formula, space group, case, theory, remark, result
"NH2/NH-terminated β-Si3N4(0001) (6.0 NH2 nm⁻², 6.0 NH nm⁻²)", -, "band of the antisymmetric Si-N stretch of NH bonded to two Si (the higher in wavenumber of 2 such; one mode per cell) at the reacting site after the step N-H* + Si(nPr)Cl3 → N-Si(nPr)Cl2* + HCl, slab model with a cell area of 1.5 nm²", rev-vdW-DF2, the product may have lower forms, bond length averaged over the stretching bonds 1.711 Å
Pt_i in amorphous Mo2C, -, "initial guess: largest voids, structure relaxed, mean across sites", DFT (r2SCAN), not checked against measurements; a learned potential made the glass, solution energy with bulk platinum as the reference state 0.76 eV
Mo, Im-3m, "C-Cl pair (interstitial C and Cl on Mo's site), 108-site supercell", PBEsol on rescaled r²SCAN geometries, "not checked against measurements; the interaction reaches far, so further shells and periodic images may matter", "binding energy (most stable structure identified, positive for attraction and negative for repulsion) 0.855 eV"
α-cristobalite SiO2(101) with 4.9 single silanols per nm², -, "band of the Si-O stretch of OH bonded to Si (the higher in wavenumber of 2 such; one mode per cell) at the reacting site after the step Mg-O-H* + Hf(NMe2)4 → Mg-O-Hf(NMe2)3* + HNMe2 (earlier: MgCp2 binds at O-H and loses Cp as CpH, then H2O replaces the grafted group's Cp with OH, releasing CpH), 1.6 nm² cell", DFT (PBEsol), such values missed their lab check in r2SCAN+rVV10; the product may have lower forms, ω_harm 981 cm-1
CO loss from the weakly bound gas-phase complex W(CO)5(PH3)⁻ to give W(CO)4(PH3)⁻, -, -, ωB97M-V//ωB97X-D3(BJ), not checked against measurements, reaction energy for dissociation at 0 K 0.76 eV
baddeleyite-type hafnium dioxide, -, "Ti–Li defect pair (Ti(Hf)–Li(i)), q = +1", DFT (r2SCAN), such values missed their lab check, "O 1s binding energy shift from the defect-free crystal in the initial-state approximation, for one atom 2.8 Å from the defect centre (highest value of 3 site types at this distance) 0.75 eV; initial-state O 1s core-level binding energy shift relative to the pristine crystal for an atom 2.9 Å from the defect center 0.28 eV; initial-state O 1s core-level binding energy shift relative to the pristine crystal for an atom 3.0 Å from the defect center 0.44 eV; initial-state O 1s core-level binding energy shift relative to the pristine crystal for an atom 3.6 Å from the defect center 0.17 eV; initial-state O 1s core-level binding energy shift relative to the pristine crystal for an atom 4.2 Å from the defect center 0.31 eV"
shorted capacitor of polar (Pca21) Hf0.5Zr0.5O2 (001) on Ti-ended TiN(111) and under Ta-ended TaN(111), -, "8 cation planes thick, ordered alloy, rock-salt TiN and rock-salt TaN strained to fit the film, abrupt single-domain model, polarization counted from cubic fluorite, polarized toward the top interface, at the interface that the polarization points away from", r²SCAN+rVV10, not checked against measurements, interlayer spacing between the last cation layer of the film and the first electrode layer 2.80 Å; Δz_buckling (first electrode layer) 0.16 Å; Q_Bader/A of the electrode's nearer half 6.12 e/nm²; average Bader charge of the film's outermost O atoms -1.40 e; signed distance from the film's outermost cation plane to its outermost oxygen atom (outward positive) 1.70 Å
ordered Hf0.5Zr0.5O2, Pc, "Ga–Ta defect pair (Ga(Hf)–Ta(Hf)), polar orthorhombic phase, Hf and Zr in alternate (001) planes, charge -1, spin 1/2, about C1 symmetry, nucleus: Zr with 7 O at 2.08 to 2.29 Å, 3.39 Å from the atom with the most spin", PBEsol on HSE06 geometries, -, spin density integrated over the atom's Voronoi cell 0.026 electrons
a-In–Ga–Zn–O with cation ratio In:Ga:Zn = 1:4:1, -, "O atom (bonded to 3 Ga; 2.59 Å from the defect) at interstitial H (charge -1; as a hydroxyl; nearest metals Zn at 2.4 Å, Ga at 2.4 Å, Ga at 2.4 Å, Ga at 2.5 Å and Ga at 2.7 Å)", DFT (r2SCAN), "such values missed their lab check; a learned potential made the glass; metals trap two of the electrons, and in HSE06 such forms are almost never as stable as charge +1; includes a lasting rearrangement of the glass", NQCC C_Q for ¹⁷O 6.86 MHz; asymmetry parameter of the nuclear quadrupole interaction 0.47
gaseous GeF4(NHMe2), -, name: (dimethylamine)tetrafluorogermanium, binary-encounter-Bethe (BEB) theory on G0W0 levels//ωB97X-D3(BJ), this method missed its lab check, maximum of the total ionization cross section σ_ion(E) for electron collisions 15.0 Å²
theta-aluminium oxide, C2/m, "Hf–Mg defect pair (Hf(Al)–Mg(Al)), charge +1, spin 1/2, on the Al site with 6 O at a mean 1.93 Å and the Al site with 6 O at a mean 1.93 Å, about C1 symmetry, nucleus: Al with 6 O at 1.87 to 1.96 Å, 1.96 Å from the atom with the most spin", hybrid DFT (HSE06), "HSE06, which gave the structure, may spread the hole too far; the isotropic part lacks core polarization", smallest-magnitude principal value of the ²⁷Al hyperfine tensor -13.6 MHz; aluminum-27 A-tensor principal value ranked second by magnitude -16.7 MHz; largest-magnitude principal component of A(²⁷Al) -16.7 MHz
beta-gallia, -, "Sb dopant on a Ga site (Sb(Ga)), Ga sublattice position coordinated by 6 O atoms, mean separation 2.00 Å, total spin magnetization 0 μB (charge state +2), 1 μB (charge state +1)", HISS, "one charge is never the lowest (negative U); the host also self-traps holes; such barriers missed their lab check, and real ones can be far lower", "ΔEb for hole capture, q = +1 (classical, from potential energy curves along the configuration coordinate) 1.48 eV"
BP (space group F-43m) doped with O to 1.3×10²¹ cm⁻³ (3.12% substitution of P), -, "neutral impurities periodically arranged on sites of 3m symmetry, cell dimensions from r2SCAN for the undoped crystal", DFT (r2SCAN), not checked against measurements, mean nearest-neighbour distance of oxygen 1.913 Å; shortest O nearest-neighbor distance 1.655 Å; longest bond length around O 2.689 Å; shift of O away from its nominal lattice site 0.45 Å; net magnetic moment per dopant 1 μB; average bond length of the replaced host atom before doping 1.964 Å
single O2 molecule in an interstitial position in amorphous 1:2 In-Zn oxide, -, "at a site beside a void where it rests at charge 0 as a triplet O2 molecule, with O bonded to Zn at 2.25 Å, Zn at 2.41 Å, and O bonded to no metal, Fermi level at the conduction band minimum, against O2 gas", HISS, "a learned potential made the glass; not checked against measurements, and a related check on crystals missed; without dispersion; one site in one model; includes a lasting rearrangement of the glass", "defect formation energy, q = -1 0.24 eV"
a-In–Ga–Zn–O with cation ratio In:Ga:Zn = 1:2:1, -, "In atom (bonded to 5 O at 2.02 to 2.35 Å), defect-free quenched configuration #6", HSE06 on r²SCAN geometries, "such values missed their lab check, which had only other elements; a learned potential made the glass", ¹¹⁵In C_Q 181 MHz
unsupported (-111) nanosheet comprising 6 cationic layers of m-Hf0.5Zr0.5O2 (P21/c), -, "Hf and Zr in alternate planes, with 2 H2O taken up on each face, doped with 1 Ge for Hf per 44 Å² cell, dopants in the outermost cation layer at the face with the higher vacuum level before doping", LDA on r²SCAN+rVV10 geometries, not checked against measurements; includes a lasting rearrangement of the host; sensitive to the arrangement of H, doping-induced change in the work function difference between faces (initially higher vacuum-level face minus initially lower) -0.48 eV